Calculated properties

rev-vdW-DF2 predicts that MoO2Cl2 adsorbed on a silicon-terminated Mo3Si(110) slab precovered with 7.4 chlorine atoms per nm² (1.35 nm² cell) (remark: the layer rearranges into a higher form than its reference, and a lower one may exist) has a shortest bond from adsorbate Mo to surface Si of 2.38 Å, a shortest bond from adsorbate Mo to surface Mo of 2.70 Å, a shortest bond from adsorbate Cl to surface Mo of 2.68 Å, a shortest bond from adsorbate Cl to surface Si of 2.69 Å, a shortest bond from adsorbate O to surface Si of 1.68 Å and a shortest bond from adsorbate O to surface Mo of 2.14 Å.

rev-vdW-DF2 gives MoCp2 adsorbed on Si-terminated hexagonal MoSi2(10-11) (remark: the surface itself rearranges) a shortest bond from adsorbate Mo to surface Si of 2.56 Å, a shortest bond from adsorbate Mo to surface Mo of 3.27 Å, a shortest bond from adsorbate C to surface Si of 1.92 Å, a shortest bond from adsorbate C to surface Mo of 2.22 Å, a longest Mo-C bond length within the adsorbate of 2.44 Å and a longest C-C bond length within the adsorbate of 1.51 Å.